{"compound": "α-cristobalite SiO2(101) with 4.9 Q³ silanols/nm²", "system": "C atom (in C3H7Cl3MoO; bonded to 3 H and C; one of 2 alike) of the adsorbed product of the step O-MoCl4* + iPrOH → O-MoCl3(OiPr)* + HCl (earlier: MoCl5 binds at O-H and loses Cl as HCl), coverage 0.61 per nm²", "method": "r2SCAN on r2SCAN+rVV10 geometries", "remark": "the product may have lower forms", "ground-state q_Bader(C) [e]": -0.05, "net Bader charge of the core-ionized carbon atom, core-hole charge included [e]": -1.09, "increase in the adsorbate's Bader electron population with the core hole (an overestimate of the charge transfer)": 0.11}